First-principles data

At the r2SCAN level, a Si dangling bond (backed by three Si, a centre of the Pb family) near the interface of SiO2/Si(110) interface (model 2) (depth in Si = 1.2 Å, relative to interface 1) (remark: one site in one model; the same calculation in HSE06 failed its lab check) shows an Et − Ev (0/-1), Si of 0.75 eV.